Computed values

Compound & Space group & Method & Result \\
\hline
LaPd2Ag3 & P6/mmm & r2SCAN meta-GGA & plasma frequency 3.82 eV; rms Fermi velocity 6.33 ×10⁵ m/s; resistivity times mean free path 23.2 ×10⁻¹⁶ Ω m²; lowest plasma frequency 3.22 eV; highest plasma frequency 4.80 eV; resistivity times mean free path along best axis 16.0 ×10⁻¹⁶ Ω m² \\
SrY2Zn3 & P4/mmm & r2SCAN meta-GGA & plasma frequency 3.53 eV; rms Fermi velocity 4.13 ×10⁵ m/s; resistivity times mean free path 17.4 ×10⁻¹⁶ Ω m²; lowest plasma frequency 2.44 eV; highest plasma frequency 3.97 eV; resistivity times mean free path along best axis 14.0 ×10⁻¹⁶ Ω m² \\
NiTaAs₂ & Pnma, orthorhombic & r2SCAN meta-GGA & plasma frequency 2.78 eV; rms Fermi velocity 3.71 ×10⁵ m/s; resistivity times mean free path 25.1 ×10⁻¹⁶ Ω m²; lowest plasma frequency 2.33 eV; highest plasma frequency 3.00 eV; resistivity times mean free path along best axis 21.6 ×10⁻¹⁶ Ω m² \\
AuZr₄C₂P & P6̄m2, hexagonal & r2SCAN meta-GGA & plasma frequency 2.91 eV; rms Fermi velocity 3.69 ×10⁵ m/s; resistivity times mean free path 23.7 ×10⁻¹⁶ Ω m²; lowest plasma frequency 1.71 eV; highest plasma frequency 3.36 eV; resistivity times mean free path along best axis 17.1 ×10⁻¹⁶ Ω m² \\
InNbPd₂ & P4/mmm, tetragonal & r2SCAN meta-GGA & plasma frequency 6.05 eV; rms Fermi velocity 5.91 ×10⁵ m/s; resistivity times mean free path 8.62 ×10⁻¹⁶ Ω m²; lowest plasma frequency 5.92 eV; highest plasma frequency 6.12 eV; resistivity times mean free path along best axis 8.01 ×10⁻¹⁶ Ω m² \\
In₂Ca₅ & R3̄m, rhombohedral & r2SCAN meta-GGA & plasma frequency 0.78 eV; rms Fermi velocity 2.55 ×10⁵ m/s; resistivity times mean free path 249 ×10⁻¹⁶ Ω m²; lowest plasma frequency 0.73 eV; highest plasma frequency 0.81 eV; resistivity times mean free path along best axis 226 ×10⁻¹⁶ Ω m² \\
GaZn₂Sr₄ & R3̄m, rhombohedral & r2SCAN meta-GGA & plasma frequency 2.88 eV; rms Fermi velocity 3.84 ×10⁵ m/s; resistivity times mean free path 25.4 ×10⁻¹⁶ Ω m²; lowest plasma frequency 2.57 eV; highest plasma frequency 3.03 eV; resistivity times mean free path along best axis 22.7 ×10⁻¹⁶ Ω m² \\
InRh₅Y₂Si₂ & P4/mbm, tetragonal & r2SCAN meta-GGA & plasma frequency 3.35 eV; rms Fermi velocity 5.10 ×10⁵ m/s; resistivity times mean free path 23.6 ×10⁻¹⁶ Ω m²; lowest plasma frequency 1.82 eV; highest plasma frequency 5.21 eV; resistivity times mean free path along best axis 10.4 ×10⁻¹⁶ Ω m² \\
ZnSr & Pm3̄m, cubic & r2SCAN meta-GGA & plasma frequency 5.15 eV; rms Fermi velocity 6.71 ×10⁵ m/s; resistivity times mean free path 14.0 ×10⁻¹⁶ Ω m² \\
AgNi₂Ba₈ & C2/m, monoclinic & r2SCAN meta-GGA & plasma frequency 1.77 eV; rms Fermi velocity 2.96 ×10⁵ m/s; resistivity times mean free path 49.1 ×10⁻¹⁶ Ω m²; lowest plasma frequency 1.65 eV; highest plasma frequency 1.89 eV; resistivity times mean free path along best axis 45.1 ×10⁻¹⁶ Ω m² \\
Ni₄La₁₁Si₆ & C2/m, monoclinic & r2SCAN meta-GGA & plasma frequency 1.26 eV; rms Fermi velocity 1.64 ×10⁵ m/s; resistivity times mean free path 57.1 ×10⁻¹⁶ Ω m²; lowest plasma frequency 0.81 eV; highest plasma frequency 1.61 eV; resistivity times mean free path along best axis 40.0 ×10⁻¹⁶ Ω m² \\
ScAu8Zn4 & I4/mmm & r2SCAN meta-GGA & plasma frequency 5.41 eV; rms Fermi velocity 7.78 ×10⁵ m/s; resistivity times mean free path 14.1 ×10⁻¹⁶ Ω m²; lowest plasma frequency 5.15 eV; highest plasma frequency 5.88 eV; resistivity times mean free path along best axis 11.9 ×10⁻¹⁶ Ω m² \\